{"formula": "amorphous In-Ga-Zn oxide (In:Ga:Zn = 10:1:1)", "case": "O atom (bonded to 3 In at 2.10 to 2.15 Å) (the lower in coupling of 2 such), defect-free, quenched sample 2", "xc": "r²SCAN with semicore states", "remark": "such values missed their lab check; a learned potential made the glass", "¹⁷O quadrupole coupling C_Q (eQV_zz/h) [MHz]": 2.11}
{"formula": "amorphous phase of InGaZnO4 (3 K/ps quench)", "case": "O atom (bonded to 1 In and 2 Ga; 3.58 Å from the defect) at an O vacancy (charge +2; the missing O was bonded to 2 Ga and 2 Zn; nearest metals Ga at 2.1 Å, Zn at 2.2 Å, Zn at 2.3 Å, Ga at 2.3 Å and In at 3.4 Å)", "xc": "LAK on r²SCAN geometries", "remark": "such values missed their lab check; a learned potential made the glass", "¹⁷O quadrupole coupling C_Q (eQV_zz/h) [MHz]": 4.85}
{"formula": "amorphous In-Ga-Zn-O (In:Ga:Zn = 4:2:3)", "case": "O atom (bonded to 2 In, 1 Ga and 1 Zn at 1.93 to 2.26 Å), pristine structure from quench run 2", "xc": "LAK on r²SCAN geometries", "remark": "such values missed their lab check; a learned potential made the glass", "¹⁷O quadrupole coupling C_Q (eQV_zz/h) [MHz]": 2.69}
{"formula": "amorphous In-Ga oxide (In:Ga = 3:1)", "case": "O atom (bonded to 2 In and 1 Ga; 2.86 Å from the defect) at an O vacancy holding one H (charge +1; as H on metal; the missing O was bonded to 1 In and 2 Ga; nearest metals Ga at 2.1 Å, In at 2.3 Å, Ga at 2.7 Å, Ga at 3.3 Å and In at 3.5 Å)", "xc": "LAK on r²SCAN geometries", "remark": "such values missed their lab check; a learned potential made the glass", "¹⁷O quadrupole coupling C_Q (eQV_zz/h) [MHz]": 4.73}
{"formula": "amorphous In-Ga-Zn-O (In:Ga:Zn = 1:3:6)", "case": "O atom (bonded to 2 Ga and 1 Zn; 3.49 Å from the defect) at an O vacancy holding two H (charge +2; as one H on metal and a hydroxyl; the missing O was bonded to 1 In, 1 Ga and 1 Zn; nearest metals Ga at 2.1 Å, Zn at 2.5 Å, In at 2.7 Å, Zn at 3.3 Å and Ga at 3.5 Å)", "xc": "LAK on r²SCAN geometries", "remark": "such values missed their lab check; a learned potential made the glass", "¹⁷O quadrupole coupling C_Q (eQV_zz/h) [MHz]": 5.02}
{"formula": "amorphous In-Ga-Zn-O (In:Ga:Zn = 2:1:1)", "case": "O atom (bonded to 2 In and 1 Ga at 1.80 to 2.15 Å) (the higher in coupling of 2 such), pristine structure from quench run 3", "xc": "r²SCAN with semicore states", "remark": "such values missed their lab check; a learned potential made the glass", "¹⁷O quadrupole coupling C_Q (eQV_zz/h) [MHz]": 5.62}
{"formula": "a-InGaO (In:Ga = 1:1)", "case": "O atom (bonded to 1 In and 2 Ga; 3.12 Å from the defect) at interstitial H (charge -1; as H on metal; nearest metals Ga at 1.5 Å, In at 1.9 Å, In at 3.1 Å, Ga at 3.2 Å and Ga at 3.2 Å)", "xc": "HSE06 on r²SCAN geometries", "remark": "such values missed their lab check; a learned potential made the glass; usually not the lowest form at this charge; the sign means little, as η is near 1", "¹⁷O quadrupole coupling C_Q (eQV_zz/h) [MHz]": 4.66}
{"formula": "amorphous In-Ga-Zn-O (In:Ga:Zn = 2:3:1)", "case": "O atom (bonded to 1 In and 2 Ga; 3.87 Å from the defect) at interstitial H (charge -1; as a hydroxyl; nearest metals Zn at 2.4 Å, In at 2.5 Å, In at 2.5 Å, In at 2.6 Å and In at 2.9 Å)", "xc": "DFT-r2SCAN", "remark": "such values missed their lab check; a learned potential made the glass; metals trap two of the electrons, and in HSE06 such forms are almost never as stable as charge +1; includes a lasting rearrangement of the glass", "¹⁷O quadrupole coupling C_Q (eQV_zz/h) [MHz]": 5.69, "asymmetry parameter η of the electric field gradient tensor": 0.27}
{"formula": "amorphous In-Ga-Zn-O (In:Ga:Zn = 1:1:2)", "case": "O atom (bonded to 1 In and 3 Zn at 1.90 to 2.22 Å), pristine structure from quench run 4", "xc": "DFT-r2SCAN", "remark": "such values missed their lab check; a learned potential made the glass", "¹⁷O quadrupole coupling C_Q (eQV_zz/h) [MHz]": 4.36, "asymmetry parameter η of the electric field gradient tensor": 0.46}
{"formula": "amorphous In-Ga-Zn-O (In:Ga:Zn = 1:3:2)", "case": "O atom (bonded to 1 In and 2 Ga at 1.80 to 2.21 Å), pristine structure from quench run 2", "xc": "r²SCAN with semicore states", "remark": "such values missed their lab check; a learned potential made the glass", "¹⁷O quadrupole coupling C_Q (eQV_zz/h) [MHz]": 5.54}
{"formula": "amorphous In-Ga-Zn-O (In:Ga:Zn = 2:1:2)", "case": "O atom (bonded to 1 In, 1 Ga and 2 Zn; 2.73 Å from the defect) at an O vacancy holding one H (charge -1; as H on metal; the missing O was bonded to 2 In, 1 Ga and 1 Zn; nearest metals Zn at 1.9 Å, In at 2.0 Å, In at 2.5 Å, Ga at 2.6 Å and Zn at 3.2 Å)", "xc": "HSE06 on r²SCAN geometries", "remark": "such values missed their lab check; a learned potential made the glass; metals trap two of the electrons, and in HSE06 such forms are almost never as stable as charge +1", "¹⁷O quadrupole coupling C_Q (eQV_zz/h) [MHz]": -1.69}
{"formula": "amorphous In-Ga-Zn oxide (In:Ga:Zn = 3:1:1)", "case": "O atom (bonded to 3 In and 1 Zn at 2.10 to 2.40 Å), defect-free, quenched sample 4", "xc": "r²SCAN with semicore states", "remark": "such values missed their lab check; a learned potential made the glass", "¹⁷O quadrupole coupling C_Q (eQV_zz/h) [MHz]": 3.42}